Simulation summary

When TiP (P6_3/mmc) is calculated with DFT-LDA (remark: doubtful: it includes the strain energy of another functional's geometry), the formation energy from the elements is -1.34 eV/atom. As measured, TiP (P63/mmc) has a formation enthalpy of -282.8 kJ/mol (298 K, relative to red phosphorus).
When the (11-20) facet of CuPt-ordered Ga2PAs (R3m) (4.0 Å slab) is calculated with DFT-LDA, the electron affinity is 3.72 eV.